DFT results

a mean-field microkinetic model on rev-vdW-DF2 (worse than guessing on published processes) run on thermal ALD Ru on Ru(10-15), pulse sequence Ru(EtCp)2 → H2O, doses: 10 Pa for 2 s then 100 Pa for 10 s, with 5 s purges (remark: this model missed its lab check; every site acts as a step edge in the model; the precursor already loosens a ligand as it lands; the model has no sink for the precursor's carbon, so any that stays limits growth; self-limited growth) finished: net GPC (Ru, 300 °C) = 1.6 atoms/nm², net GPC (Ru, 400 °C) = 1.9 atoms/nm²